Computed values

According to DFT-PBE, TiSnS₄ (Imma) has a lattice constant a of 6.982 angstrom, a b-axis length of 7.424 angstrom, a lattice constant c of 10.38 angstrom, a density ρ of 3.641 g/cm³, an average nearest-neighbor distance of 2.482 angstrom and a minimum atomic pair distance r_min of 2.444 angstrom.